First-principles data

formula	case	method	remark	result
clean surface of amorphous InGaZnO4	etch step *In + *OH + HBr(g) → *In-Br + H2O(g) (HBr turning OH into H2O, with its Br going to In; once the site has reacted with 1 HBr), surface unit cell of 1.16 nm²	RPBE//r2SCAN+rVV10	not checked against measurements; one patch of a glass that a learned potential made; the reference surface relaxed to a lower form	activation barrier (from the adsorbed state) 0.32 eV; transition-state energy (relative to the separated reactants) 0.16 eV
H/Si(111)	reaction SnCl4(g) + H* → SnCl3* + HCl(g) (exchange with a surface group; the two bonds swap partners) at a surface Si atom, 1.15 nm² surface cell	HSE06-D3(BJ)//r2SCAN+rVV10 with a ωB97M-V cluster correction	not checked against measurements	adsorption energy before reaction (negative if bound) -0.44 eV
the reaction SiF4* → SiF3* + F* on Si-terminated tetragonal WSi2(112)	-	RPBE//rev-vdW-DF2	DFT didn't follow the whole path	activation barrier from the adsorbed reactant 1.31 eV; energy of the transition state relative to the gas-phase reactant 1.39 eV
gas-phase reaction Sn(tBu)4 → SnH(tBu)3 + Me2C=CH2	-	transition-state theory on r2SCAN-D4//PBE0-D3(BJ)	not checked against measurements	log10 of the high-pressure rate constant in s⁻¹ (200 °C) -20.1; log10 of the high-pressure rate constant in s⁻¹ (300 °C) -14.0; log10 of the high-pressure rate constant in s⁻¹ (400 °C) -9.7
interstitial H in a non-crystalline In-Ga-Zn mixed oxide (In:Ga:Zn = 4:1:1 by moles of metal)	H bound to In/Zn at 1.83/2.11 Å, q = -1, no O closer to H than the one at 2.58 Å	r2SCAN	a learned potential made the glass; this method's wavenumbers just missed their lab check	highest harmonic wavenumber of H 1471 cm-1; Bader charge of H -0.45 e
[Ti(OH)4(H2O)2](aq) + C4H4O4 ⇌ [TiO(C4H2O4)(H2O)3](aq) + 2 H2O	ligand, in any protonation state: maleate	ωB97M-V/SMD//B3LYP-D4 with 12 explicit outer waters	not checked against measurements, and ωB97M-V/SMD's mean absolute error on binding constants is 1.8 log units	log10 of the equilibrium constant at 25 °C 6.5; standard Gibbs energy of reaction at 25 °C -36.9 kJ/mol
the reaction Al(CH3CH(CH2)CH3)(N(CH3)2)* → Al(CH3CH(CH2)CH3)* + N(CH3)2* on Al-terminated Al3Ti(110)	-	harmonic transition-state theory on optB88-vdW//rev-vdW-DF2	the same calculation in rev-vdW-DF2 missed its lab check on barriers	log10 of the forward rate constant in s⁻¹ (200 °C) 4.6; log10 of the forward rate constant in s⁻¹ (300 °C) 6.1; log10 of the forward rate constant in s⁻¹ (400 °C) 7.2; log10 of the backward rate constant in s⁻¹ (300 °C, per site at unit coverages) 8.4
Si3N4	recoiling Si atom, β-Si3N4 structure, bonded to 4 N, 182-atom cell at 0 K, kicked along [-0.9 -0.1 1 -0.09], 56° from pointing at a bonded neighbour, on a line that passes 1.3 Å from the N atom 3.0 Å ahead, one trajectory after a recoil of 81 eV	r2SCAN molecular dynamics	-	distance of the struck atom from its site (at 37.07 fs) 5.62 Å; distance of the struck atom from its site (at 55.72 fs) 6.37 Å
reaction Ta(N(CH3)2)5(g) + 3/2 [AlCl3]2(g) + 2 H2(g) → Al3Ta(s) + 5 CH3NCH2(g) + 9 HCl(g)	-	ωB97M-V with measured sublimation enthalpies and rev-vdW-DF2's formation energy of the solid	this method missed its lab check	reaction enthalpy at 298 K 16.33 eV
α-quartz SiO2(0001) with 9.7 geminal OH groups per nm²	etch step (*O)SiF3 + HF(g) → *OH + SiF4(g) (HF breaking the last Si-O back bond; once the site has reacted with 1 HF), surface unit cell of 1.44 nm²	ωB97M-V//r2SCAN+rVV10	not checked against measurements	adsorption energy before reaction (negative if bound) -0.46 eV; reaction energy (from the separated reactants to the separated products) -0.17 eV; reaction energy (from the separated reactants to the adsorbed products, before desorption) -0.51 eV; desorption energy of the gaseous product 0.34 eV
adsorbate-free α-Al2O3(0001)	etch step (*Cl)2(*O)3AlCl → the surface without it + AlCl3(g) (AlCl3 leaving; once the site has reacted with 3 HCl), surface unit cell of 1.37 nm²	ωB97M-V//r2SCAN+rVV10	not checked against measurements	reaction energy (to the separated products) 5.97 eV
isolated neutral Be–V diatomic system	most stable electronic state found, E = 0 for the dissociated atoms	scalar-relativistic Hartree-Fock	not checked against measurements	interaction energy (0.3 Å apart) 891.3 eV; interaction energy (0.35 Å apart) 612.2 eV; interaction energy (0.4 Å apart) 436.9 eV; interaction energy (0.45 Å apart) 323.0 eV; interaction energy (0.5 Å apart) 245.8 eV; interaction energy (0.6 Å apart) 149.0 eV